Calculated properties

[r2SCAN] Al3 Pt12 Ta1 (space group No. 123), neutral tantalum-on-aluminum antisite (site 1 of 2), 32-atom cell, from the pure elements: formation energy = -0.29 eV
[SOGGA11] As3 Sn3 Y10 (space group No. 189), neutral arsenic-on-tin antisite, 32-atom cell, from the pure elements (remark: doubtful: it includes the strain energy of another functional's geometry): formation energy = -1.16 eV
[HSE06] Hf2Pd3Ag (space group P4mm), neutral Hf-on-Pd antisite (next to 1 Ag, 5 Hf and 4 Pd), 24-atom cell, from the pure elements (remark: doubtful: it includes the strain energy of another functional's geometry): formation energy = 3.17 eV
[r²SCAN+rVV10] Ti3Pt2NiSi3 (space group Imm2), neutral Si vacancy (next to 2 Ni, 2 Pt and 6 Ti), 36-atom cell, from the pure elements: formation energy = 4.76 eV
[r2SCAN] Pt9 Sc2 Zn1 (space group No. 123), neutral platinum vacancy defect (site 2 of 4), 24-atom cell, from the pure elements: formation energy = 1.75 eV
[r²SCAN+D3(BJ)] Ca1 In7 Pd2 (space group No. 139), neutral calcium-on-palladium antisite, 30-atom cell, from the pure elements: formation energy = 2.35 eV
[HSE06] Cs1 Cu4 Se3 (space group No. 123), neutral selenium vacancy defect (4-fold site), 32-atom cell, from the pure elements (remark: doubtful: it includes the strain energy of another functional's geometry): formation energy = 1.91 eV
[r²SCAN+SOC] Ga2 Ni5 Sb1 (space group No. 139), neutral antimony-on-gallium antisite, 32-atom cell, from the pure elements (remark: doubtful: it includes the strain energy of another functional's geometry): formation energy = 1.81 eV